Calculated properties

At the r²SCAN with semicore states level, an In atom (bonded to 5 O at 2.04 to 2.17 Å) in InGaZnO4 with an amorphous structure (defect-free, melt-quenched sample 1) (remark: such values missed their lab check, which had only other elements; a learned potential made the glass) shows a quadrupole coupling C_Q of ¹¹⁵In of -177 MHz.